an O vacancy in amorphous In-Ga-Zn oxide (In:Ga:Zn = 1:3:6) by HISS (remark: a learned potential made the glass; not checked against measurements) -> std. dev. over samples of the +2/0 transition energy level, most stable site for each charge 0.15 eV
gaseous HNSi, name: iminosilylene by ωB97M-V//ωB97X-D3(BJ) -> ground-state 2S + 1 value 1
bare C54-TiSi2(001) slab, aniline adsorbed, 1.57 nm² cell by rev-vdW-DF2//r2SCAN+rVV10 (remark: not checked against measurements; includes a rearrangement of the surface; the slab has a lower form) -> molecular E_ads, negative for exothermic adsorption -1.53 eV
tetragonal (P42/nmc) ZrO2 with Be on 3.12% of the cation sites and compensating vacancies on 1.56% of the O sites, clamped to the polar phase's (001) plane at 0% biaxial strain, in its own lowest orientation, one quasi-random Zr31BeO63 cell by DFT-r2SCAN (remark: not checked against measurements; the tetragonal cell is distorted, and is tetragonal only on average) -> pseudocubic lattice parameter, shortest axis 5.089 Å, intermediate edge length of the pseudocubic cell 5.098 Å, longest pseudocubic lattice parameter 5.286 Å
gaseous MoO(NMe2)2, name: bis(dimethylamido)oxomolybdenum by ωB97M-V without VV10//ωB97X-D3(BJ) (remark: not checked against measurements) -> mean static electronic polarisability 18.5 Å³
neutral Ag atom interacting with a neutral I atom in vacuum, lowest electronic state found, relative to the separate atoms by scalar-relativistic LDA (remark: not checked against measurements) -> interatomic potential at 0.8 Å 691.0 eV, interatomic potential at 0.9 Å 439.4 eV, interatomic potential at 1 Å 277.7 eV, interatomic potential at 1.1 Å 174.7 eV, interatomic potential at 1.2 Å 110.0 eV, interatomic potential at 1.3 Å 69.47 eV
V_O near the interface of m-ZrO2 (001) over amorphous SiO2, 1.5 Å into the monoclinic ZrO2 from interface 1, at a site bonded to 3 Zr, Fermi level at the VBM of monoclinic ZrO2, against O2 molecules by HISS (remark: one site in one model; includes a wider rearrangement of the stack; not checked against measurements) -> defect formation energy in charge state +2 -1.77 eV
α-cristobalite SiO2(101) with 2.4 OSiMe3 and 2.4 OH per nm², C atom (bonded to 3 H and C; one of 3 alike) of intact adsorbed AlEt3, coverage 0.61 per nm² by PBEsol ΔSCF on r2SCAN+rVV10 geometries (remark: its lab check passed, but had no case like this; one of several forms of this termination) -> C 1s binding energy (referenced to the vacuum level of the adsorbate-free surface, calibrated to one measured line) 288.92 eV
amorphous In-Ga-Zn-O (In:Ga:Zn = 1:2:1), O atom (bonded to 3 Ga; 1.87 Å from the defect) at interstitial H (charge +1; as a hydroxyl; nearest metals Ga at 2.4 Å, Ga at 2.4 Å, Ga at 2.7 Å, Ga at 2.8 Å and Ga at 3.2 Å) by HSE06 on r2SCAN geometries (remark: such values missed their lab check; a learned potential made the glass; includes a lasting rearrangement of the glass; the sign means little, as η is near 1) -> ¹⁷O C_Q -4.84 MHz
a layer of atomic F on the Ru(0001) surface, 10.5 F atoms/nm² by RPBE on rescaled rev-vdW-DF2 geometries (remark: the same calculation in rev-vdW-DF2 missed its lab check on pure metals) -> mean adsorption energy per F atom (F taken from gaseous HF minus ½ H2, negative if exothermic) 0.04 eV
amorphous InGaZnO4 surface bearing 6.9 OH groups per nm², reaction Ru(tmm)(CO)3 → Ru(tmm)(CO)2* + CO (Ru(tmm)(CO)3 = tricarbonyl(trimethylenemethane)ruthenium) at a full inhibitor layer of (dimethylamino)trimethylsilane (bound by SiMe3(NMe2) + H* → SiC3H9* + C2H7N; 3.4 per nm²), less one molecule per cell,, 1.16 nm² cell by r2SCAN+rVV10 (remark: not checked against measurements; from a constrained structure, not a true saddle; one patch of a glass that a learned potential made; the slab has a lower form) -> apparent barrier (transition state vs. separated reactants) 1.82 eV, Ea from the adsorbed state 2.42 eV, change in transition-state energy due to the inhibitor (inhibited − uninhibited, most favorable site on each) 1.15 eV
amorphous In-Ga-O with In:Ga = 1:5, O atom (neighbours Ga at 1.82 Å (which has 4 O), Ga at 1.87 Å (4 O), Ga at 1.91 Å (3 O); 2.91 Å from the defect) at an O vacancy (charge +1; the missing O was bonded to 4 Ga; nearest metals Ga at 1.9 Å, Ga at 2.1 Å, Ga at 2.4 Å, Ga at 2.4 Å and Ga at 3.2 Å) by DFT-r2SCAN (remark: not checked against measurements; a learned potential made the glass; this form is never the stable one in HSE06) -> Fermi contact coupling A_iso of ¹⁷O -82.0 MHz, smallest-magnitude principal component of the oxygen-17 hyperfine interaction -72.0 MHz, principal ¹⁷O hyperfine coupling constant of intermediate magnitude -72.0 MHz, oxygen-17 principal hyperfine parameter A of largest magnitude -101 MHz
neutral Si atom interacting with a neutral Ti atom in vacuum, lowest electronic state found, the interaction energy over the bare nuclei's repulsion by scalar-relativistic r2SCAN (remark: not checked against measurements; r2SCAN's free Ti atom has a configuration that isn't the lowest in CCSD(T)) -> screening function φ(1.4 Å) 0.00332, screening function φ(1.5 Å) 0.00207, screening function φ(1.6 Å) 0.00112, screening function φ(1.8 Å) -9.53e-05, screening function φ(2 Å) -0.000683
wurtzite ZnO (space group P63mc), Ca on Zn's site, neutral, 1e20 defects/cm³ by HSE06 (partly with r2SCAN force constants) + T-matrix and Boltzmann transport (remark: the same calculation in r2SCAN missed its lab check) -> average phonon-defect scattering rate at 1.5 THz due to the mass difference only 0.12 ns⁻¹, average phonon-defect scattering rate at 2 THz due to the mass difference only 0.37 ns⁻¹, average phonon-defect scattering rate at 3 THz due to the mass difference only 3.6 ns⁻¹, average phonon-defect scattering rate at 4 THz due to the mass difference only 11 ns⁻¹
nonpolar orthorhombic Pbcn polymorph of Hf0.25Zr0.75O2 at an Ce cation fraction of 3.12%, stress-free, one quasi-random Zr24Hf7CeO64 cell by DFT-PBEsol -> pseudocubic lattice parameter, shortest axis 4.991 Å, intermediate edge length of the pseudocubic cell 5.199 Å, longest pseudocubic lattice parameter 5.670 Å
neutral P atom interacting with a neutral Ir atom in vacuum, lowest electronic state found, relative to the separate atoms by scalar-relativistic r2SCAN (remark: not checked against measurements; lacks spin-orbit coupling, which matters here) -> interatomic potential at 1.5 Å 5.176 eV, interatomic potential at 1.6 Å 0.476 eV, interatomic potential at 1.8 Å -3.771 eV, interatomic potential at 2 Å -4.454 eV
cobalt aluminide (space group #221), freestanding (100) thin film (t = 0.71 nm), 5 atomic layers, both faces Al-terminated, 300 K, current along [011] by r2SCAN on rescaled PBEsol geometries (remark: not checked against measurements) -> ballistic conductance per unit width 6.41 G₀/nm, ballistic Landauer conductance per cross-sectional area G/A 0.704 ×10¹⁵ S/m², ballistic conductance per unit area relative to bulk 1.86, σ/σ_bulk in the constant relaxation time approximation with τ = τ_bulk 2.35, majority-spin fraction of the ballistic conductance 85 %
β-phase Si3N4(0001) at coverages of 6.0 NH2 nm⁻² and 6.0 NH nm⁻², reaction N-SiH2(NEt2)* + N → N-SiH2(NEtCHMe)* + NH (hydrogen abstraction by a radical; following N-H* + SiH2(NEt2)2 → N-SiH2(NEt2)* + HNEt2; the grafted Si is bonded to one NH of the surface), 1.50 nm² cell by r2SCAN+rVV10 -> zero-point energy correction to the activation barrier from the adsorbed state -0.16 eV, vibrational zero-point contribution to the saddle-point energy relative to the reactants at infinite separation -0.16 eV, ΔE_ZPE of reaction, separated products minus separated reactants -0.17 eV
amorphous In-Zn-O with In:Zn = 2:1, O atom (bonded to 2 In and 3 Zn at 2.09 to 2.37 Å), defect-free, quenched sample 1 by r2SCAN with semicore states (remark: such values missed their lab check; a learned potential made the glass) -> ¹⁷O C_Q -1.25 MHz
gaseous CoCl3, name: cobalt trichloride by r2SCAN-D4//ωB97X-D3(BJ) (remark: not checked against measurements; an electronic state is unsure) -> AIE (cation rearranges) 11.45 eV
gas-phase reaction Hdmpd → dmpd + H, Hdmpd: 2,4-dimethyl-1,3-pentadiene, dmpd: 2,4-dimethylpentadienyl by r2SCAN+rVV10//PBE0-D3(BJ) (remark: not checked against measurements) -> ΔHr(T = 298 K) 322.1 kJ/mol
the gas-phase reaction TaI5 + NH3 → TaI4(NH2) + HI by r2SCAN-D4//ωB97M-V (remark: not checked against measurements; the barrier from the reactants' complex may be much higher) -> single-step enthalpy barrier at 298 K from separated reactants 19.3 kJ/mol
gas-phase ligand exchange between Ga(CH3)3 and Si2H6 to form GaH(CH3)2 and CH3SiH2SiH3 by transition-state theory with Eckart tunneling on PBE0-D3(BJ)//ωB97X-D3(BJ) (remark: not checked against measurements) -> log10 rate constant (cm3 molecule-1 s-1, 100 °C, high-P limit) -29.0, log10 rate constant (cm3 molecule-1 s-1, 200 °C, high-P limit) -25.9, log10 rate constant (cm3 molecule-1 s-1, 300 °C, high-P limit) -23.9, log10 rate constant (cm3 molecule-1 s-1, 400 °C, high-P limit) -22.5
adsorbed Pt(CH2CHCH2)2 on the Si-terminated (011) facet of PtSi (axes chosen so that b < a < c) by detailed balance with unit sticking on r2SCAN+rVV10//rev-vdW-DF2 (remark: the same calculation in rev-vdW-DF2 missed its lab check on binding energies) -> log10 of the rate constant for desorption in s⁻¹ at 200 °C -28.8, log10 of the rate constant for desorption in s⁻¹ at 300 °C -20.7, log10 of the rate constant for desorption in s⁻¹ at 400 °C -15.0